Calculated properties

clean (0001) surface of titanium, N atom (in C5H14NSi; bonded to 2 C and Si, and to Ti of the surface) of reacted SiMe3(NMe2) (split into C5H14NSi (on Ti) and H (on Ti)), at a coverage of 0.84/nm² | RPBE ΔSCF on r2SCAN+rVV10 geometries (remark: its lab check passed, but had no case like this; other products may be lower) | core-level N 1s binding energy (from the Fermi level, calibrated to one measured line) 399.43 eV
amorphous Ga-Zn oxide (Ga:Zn = 1:5), O atom (neighbours Zn at 1.93 Å (which has 4 O), Zn at 1.98 Å (4 O), Zn at 1.99 Å (3 O), Zn at 2.23 Å (4 O); 3.94 Å from the defect) at an O vacancy (charge +2; the missing O was bonded to 4 Zn; nearest metals Zn at 2.0 Å, Zn at 2.2 Å, Zn at 2.6 Å, Zn at 2.9 Å and Zn at 3.3 Å), 1 eV broadening, energy scale calibrated to ZnO's measured peak | r2SCAN with a full core hole (remark: not checked against measurements; a learned potential made the glass) | peak cross-section of the O K-edge absorption (1st of 5 peaks) 1.20 Mb | peak cross-section of the O K-edge absorption (2nd of 5 peaks) 0.68 Mb | peak cross-section of the O K-edge absorption (3rd of 5 peaks) 0.64 Mb | peak cross-section of the O K-edge absorption (4th of 5 peaks) 0.50 Mb | peak cross-section of the O K-edge absorption (5th of 5 peaks) 0.52 Mb
the reactant complex of the gas-phase protolysis MoCl5 + CH3C(O)OH → Mo(CH3C(O)O)Cl4 + HCl, doublet | ωB97M-V//ωB97X-D3(BJ) (remark: not checked against measurements) | enthalpy at 298 K relative to the separated reactants -80.9 kJ/mol
amorphous oxide of In and Ga in the atomic ratio 1:5, In atom (bonded to 6 O; 3.63 Å from the defect) at interstitial H (charge -1; as H on metal; nearest metals Ga at 1.6 Å, Ga at 2.3 Å, Ga at 2.4 Å, Ga at 2.8 Å and Ga at 3.0 Å) | LAK on r2SCAN geometries (remark: such values missed their lab check, which had only other elements; a learned potential made the glass; usually not the lowest form at this charge; the sign means little, as η is near 1) | quadrupole coupling C_Q of ¹¹⁵In 156 MHz